With GFN1-xTB (tight binding), we obtain for ZrWSe4 in Cm (remark: doubtful: it relaxed to a cell whose proportions differ from the given one's by over 8%) a calculated VBM–CBM gap of 0.00 eV.
With DFT-r2SCAN, we obtain for Ca2Pd4SnGeSi2 in P4mm (1 + 1 superlattice) an atomic volume of 19.0 Å^3/atom.
With DFT-r2SCAN, we obtain for NiRuAl3 in Cmme (2 + 2 superlattice) an E_form of -0.65 eV atom⁻¹.
Calculations on Cu2TlScO4 in P-3m1, No. 164 (superlattice period 1 + 1) with DFT-r2SCAN yield an atomic volume of 14.0 Å^3/atom.
Calculations on PdPtFe2Si2 in P4mm, No. 99 with MS0 yield an E_form of -0.42 eV atom⁻¹.
Calculations on Zn4Au4LuYMg2 in P2/c, No. 13 (superlattice period 2 + 2) with SevenNet-l3i5 (machine-learned potential) yield an isotropic shear modulus μ (Hill approximation) of 15.31 GPa, a Hill-averaged Young's modulus of 43.14 GPa, an isotropic Poisson ratio (VRH) of 0.409, a polycrystalline longitudinal sound velocity of 3.205 km/s, a v_t (polycrystal) of 1.257 km/s and an elastic-constant Debye temperature T_D of 157.7 K.
Calculations on ordered SrYAgSe0.5S0.5Te2 in Amm2, No. 38 with DFT-PBEsol yield a hole effective mass m_h* harmonically averaged over directions of 0.280 m0.
With DFT-r2SCAN, we obtain for Cr2B3 in Cmcm, No. 63 a DOS near E_F (about ±0.4 eV) of 0.588 states/eV per atom.
Calculations on ordered YSi0.5Ge0.5 in Amm2, No. 38 (superlattice period 1 + 1) with DFT-PBEsol yield an atomic volume of 21.5 Å^3/atom.
With DFT-PBEsol, we obtain for Sc2AgCuS4 in P2221, No. 17 (superlattice period 2 + 2) (remark: doubtful) a hole effective mass m_h* harmonically averaged over directions of 4.983 m0.
With r2SCAN+rVV10, we obtain for Ni2PtCoIr4 in P-4m2, No. 115 (superlattice period 1 + 1) an E_form of 0.06 eV atom⁻¹.
With optB88-vdW, we obtain for ordered InAl0.5Ga0.5NAs in Pc, No. 7 (superlattice period 2 + 2) a DOS near E_F (about ±0.4 eV) of 0.092 states/eV per atom.
Calculations on MoAs in I41md with LAK yield an E_form of -0.17 eV atom⁻¹.
Calculations on A15 Nb3Si with PBEsol+DMFT yield a long-time d-shell moment in the paramagnet (maximum over sites) of 0.138 μB, a largest unscreened (instantaneous) d-shell local moment of 1.726 μB and a quasiparticle mass enhancement of 1.114.
With TASK, we obtain for HfScRu in Pmmm (1 + 1 superlattice) a DOS near E_F (about ±0.4 eV) of 0.690 states/eV per atom.
Calculations on ZrRb2I6 in Fm-3m, No. 225 with DFT-HSE06 (remark: doubtful) yield a hole effective mass m_h* harmonically averaged over directions of 0.926 m0.
With r2SCAN+SOC, we obtain for Pt3Ta in P-6m2, No. 187 an E_form of -0.34 eV atom⁻¹.
Calculations on TaTeSe3 in Ama2, No. 40 with PET-MAD-S 1.6 (machine-learned potential) yield an atomic volume of 25.2 Å^3/atom.
With DFT-r2SCAN, we obtain for Al2ZnLaGe in I4mm, No. 107 a cell length a of 4.256 angstrom, a unit-cell edge length c of 10.98 angstrom, a crystallographic density D_x of 5.525 g cm⁻³, an average nearest-neighbor distance of 2.662 angstrom and a mean Al–neighbor distance (8 nearest neighbors) of 2.804 angstrom.
With HSE06+D3, we obtain for ordered Ba0.5Sr0.5At2 in P-3m1, No. 164 (superlattice period 2 + 2) an atomic volume of 52.9 Å^3/atom.
Calculations on ordered NbMo2.5W2.5 in P2/m, No. 10 (superlattice period 1 + 1) with DFT-r2SCAN yield a crystallographic density D_x of 13.63 g cm⁻³, an average nearest-neighbor distance of 2.734 angstrom, a cell length a of 6.356 angstrom, a unit-cell parameter b of 3.180 angstrom, a unit-cell edge length c of 10.06 angstrom and a β (conventional cell) of 108.3 degrees.
With PET-OMat-S (machine-learned potential), we obtain for CoCuPtAl2 in Pmm2 (1 + 1 superlattice) an E_form of -0.36 eV atom⁻¹.
Calculations on Li3AgH4Se2S2 in P1 (1 + 1 superlattice) with DFT-r2SCAN yield an atomic volume of 17.5 Å^3/atom.
Calculations on Hg3Cd3S4Se2 in P1, No. 1 (superlattice period 1 + 1) with Stillinger-Weber (force field) yield an isotropic shear modulus μ (Hill approximation) of 29.48 GPa, a Hill-averaged Young's modulus of 76.05 GPa, a Γ-point frequency of the computational cell's topmost phonon branch of 360.9 1/cm, an isotropic Poisson ratio (VRH) of 0.290, a polycrystalline longitudinal sound velocity of 3.903 km/s and a v_t (polycrystal) of 2.123 km/s.
With DFT-PBEsol, we obtain for Co2FeMnGe2 in P21/c, No. 14 (superlattice period 2 + 2) an optical reflectance for 589 nm light of 57.39 %, an optical constant n at 589 nm of 3.020, a k (589 nm) of 3.491, an optical constant n at 193 nm of 1.906 and a k (193 nm) of 2.274.
Calculations on Mn2Ir5Rh5 in Pmmm (1 + 1 superlattice) with DFT-PBEsol yield an E_form of -0.08 eV atom⁻¹.
With PBEsol+DMFT, we obtain for MoCoAs2 in P63/mmc, No. 194 a long-time d-shell moment in the paramagnet (maximum over sites) of 0.107 μB, a largest unscreened (instantaneous) d-shell local moment of 1.758 μB and a quasiparticle mass enhancement of 1.214.
With r2SCAN50, we obtain for Sr2SbBr in R-3m, No. 166 a calculated VBM–CBM gap of 3.55 eV.
Calculations on Y2MnRh2 in Immm with PET-OMat-S (machine-learned potential) yield an isotropic shear modulus μ (Hill approximation) of 29.91 GPa, a Hill-averaged Young's modulus of 80.55 GPa, an isotropic Poisson ratio (VRH) of 0.347, a polycrystalline longitudinal sound velocity of 4.207 km/s, a v_t (polycrystal) of 2.039 km/s and an elastic-constant Debye temperature T_D of 250.3 K.
With DFT-PBEsol, we obtain for Pt3Ni3Ti4 in Amm2, No. 38 (superlattice period 1 + 1) a DOS near E_F (about ±0.4 eV) of 0.750 states/eV per atom.
With SevenNet-l3i5 (machine-learned potential), we obtain for ordered Ga0.5Al0.5O in R-3m, No. 166 an atomic volume of 11.3 Å^3/atom.
Calculations on delafossite silver aluminate in R-3m, No. 166 with DFT-r2SCAN yield an E_form of -2.18 eV atom⁻¹.